vdW-DF3-opt2 predicts that a neutral Ge vacancy (9-fold site) in Hf2TiNi4Ge4 [Immm] (33-atom cell) has a density of states N(E) averaged over approximately E_F ± 0.4 eV of 0.472 states/eV per atom.

r2SCAN gives Ag_Nb (site 3 of 3) in barium niobium oxide BaNb7O9 [P4/mmm, no. 123] (Ag doping level: 14.3%) a density of states N(E) averaged over approximately E_F ± 0.4 eV of 0.263 states/eV per atom.

r2SCAN gives neutral Xe_i in Yb2Sn intermetallic [P63/mmc, no. 194] (36-atom simulation cell) a density of states N(E) averaged over approximately E_F ± 0.4 eV of 0.158 states/eV per atom.

r2SCAN predicts that Au substituting for Pd (site 1 of 4) in Ti2NbPd8 [P-1] (1 in 24) has a density of states N(E) averaged over approximately E_F ± 0.4 eV of 0.544 states/eV per atom.

EV93 predicts that Si_Ga (next to 11 Co and 1 Ga) in Co13Ga3 intermetallic [Amm2, no. 38] (1 in every 6 substituted) has a density of states N(E) averaged over approximately E_F ± 0.4 eV of 1.020 states/eV per atom, a spin polarization around the Fermi energy of -63.31 %, a cell spin magnetic moment of 35.95 Bohr magnetons and a largest single-site spin moment (m_max) of 1.743 Bohr magnetons.

PBEsol predicts that a neutral Ge vacancy (next to 2 Ge, 2 Si, 7 Ti and 1 W) in WTi7Si5Ge3 [Pm] (32-atom cell) has a density of states N(E) averaged over approximately E_F ± 0.4 eV of 0.727 states/eV per atom.

EV93 predicts that Ti3Mn8Al intermetallic [P3m1, no. 156] has a density of states N(E) averaged over approximately E_F ± 0.4 eV of 1.137 states/eV per atom.

HSE06 predicts that the zirconium tantalum tungsten carbide Zr2Ta2WC5 [C2/m, no. 12] has a density of states N(E) averaged over approximately E_F ± 0.4 eV of 0.223 states/eV per atom.

LDA predicts that Pd_Au (next to 6 Al and 3 Sc) in ScAuAl intermetallic [P-62c, no. 190] (1 in every 12 substituted) (remark: doubtful: the cells may differ in a second way, such as a distortion that only some of them made, so their differences needn't come from the stated change) has a density of states N(E) averaged over approximately E_F ± 0.4 eV of 0.392 states/eV per atom.

OFR2 gives Ti_Ga in L12 Fe3Ga (Ti doping level: 25%) (remark: doubtful) a density of states N(E) averaged over approximately E_F ± 0.4 eV of 0.694 states/eV per atom, a spin polarization around the Fermi energy of -44.69 %, a cell spin magnetic moment of 26.52 Bohr magnetons and a largest single-site spin moment (m_max) of 2.324 Bohr magnetons.

PBEsol predicts that neutral Fe_Nb (12-fold site) in niobium iron silicide Nb5Fe4Si4 [I4/m, no. 87] (26-atom simulation cell) has a density of states N(E) averaged over approximately E_F ± 0.4 eV of 0.752 states/eV per atom, a spin polarization around the Fermi energy of 1.95 %, a cell spin magnetic moment of 1.419 Bohr magnetons and a largest single-site spin moment (m_max) of 2.041 Bohr magnetons.

WC gives neutral Mn_Ge (site 1 of 3) in lanthanum copper manganese germanide La2Cu3MnGe4 [P-4m2, no. 115] (30-atom simulation cell) a density of states N(E) averaged over approximately E_F ± 0.4 eV of 0.443 states/eV per atom, a spin polarization around the Fermi energy of -6.41 %, a cell spin magnetic moment of 15.97 Bohr magnetons and a largest single-site spin moment (m_max) of 3.997 Bohr magnetons.

r2SCAN gives TaVMn [Imma] (remark: doubtful: the cells may be in different spin or electronic states, so their differences needn't come from the stated change) a density of states N(E) averaged over approximately E_F ± 0.4 eV of 0.910 states/eV per atom.

HISS gives Nb3VMo2Si4 [Amm2] a density of states N(E) averaged over approximately E_F ± 0.4 eV of 0.393 states/eV per atom and an alloy formation enthalpy from the P4/mbm parent compounds Nb2MoSi2 and V2MoSi2 of 16.36 meV per atom.

HSE06 gives neutral H_i in Nb14MoIn intermetallic [P4/mmm, no. 123] (32-atom simulation cell) a density of states N(E) averaged over approximately E_F ± 0.4 eV of 0.823 states/eV per atom.

mBEEF gives ordered Ta2Se0.5S0.5 [Imma, no. 74] a density of states N(E) averaged over approximately E_F ± 0.4 eV of 0.533 states/eV per atom.

vdW-DF2 predicts that Y3Al2 intermetallic [P4/mbm, no. 127] has a density of states N(E) averaged over approximately E_F ± 0.4 eV of 1.258 states/eV per atom.

HISS predicts that a neutral N interstitial in CaCu7O12 [Im-3] (40-atom cell) has a density of states N(E) averaged over approximately E_F ± 0.4 eV of 0.148 states/eV per atom.

HSE06 gives Lu_Pd in delafossite PdCoO2 (1 in every 7 substituted) a density of states N(E) averaged over approximately E_F ± 0.4 eV of 0.128 states/eV per atom.

SCAN predicts that MnAl12 intermetallic [Im-3, no. 204] has a density of states N(E) averaged over approximately E_F ± 0.4 eV of 0.285 states/eV per atom.

vdW-DF2 gives TaNbMoWSe8 [Pm] (remark: doubtful: the cells may differ in a second way, such as a distortion that only some of them made, so their differences needn't come from the stated change) a density of states N(E) averaged over approximately E_F ± 0.4 eV of 0.386 states/eV per atom.

HSE06 gives the barium silver germanide Ba4AgGe [C2/c, no. 15] a density of states N(E) averaged over approximately E_F ± 0.4 eV of 0.734 states/eV per atom.

PBEsol predicts that AgSbH6 [Fm-3m, no. 225] has a density of states N(E) averaged over approximately E_F ± 0.4 eV of 0.133 states/eV per atom.

r2SCAN gives Bi_Cu in copper chromium telluride CuCr2Te4 [I41/amd, no. 141] (1 in every 4 substituted) a density of states N(E) averaged over approximately E_F ± 0.4 eV of 0.288 states/eV per atom, a spin polarization around the Fermi energy of 30.51 %, a cell spin magnetic moment of 22.72 Bohr magnetons and a largest single-site spin moment (m_max) of 3.280 Bohr magnetons.